First-principles data

## Ti₄CaBa₃O₁₂ (space group Im3̄m)
r2SCAN meta-GGA results
net magnetic moment μ: 0.00 Bohr magnetons per atom

## AlNaSi₂As₄ (space group I4̄)
r2SCAN meta-GGA results
bulk modulus K: 63 GPa

## SnGa₆O₁₀F₂ (space group C2/m)
G0W0 with spin-orbit coupling results
computed E_gap: 4.62 eV

## CaPtO3 (space group R-3), no spin
r2SCAN meta-GGA results
computed E_gap: 2.09 eV